1. ordered MgMnSn0.25Si0.5Ge0.25 (space group I4mm, tetragonal): LDA (remark: doubtful: it includes the strain energy of another functional's geometry) alloy formation enthalpy from the I4mm parent compounds Mg4Mn4Si3Ge and Mg4Mn4Sn3Ge 65.19 meV/atom